First-principles data

Calculations on a free-standing TiO$_{2}$(100) thin film (rutile, P42/mnm, 6 cation layers) (clean surface) with r2SCAN+rVV10 (remark: not checked against measurements; these methods wrongly put other TiO2 phases below rutile) yield an energy above the bulk P42/mnm rutile phase of 327.5 meV per cation.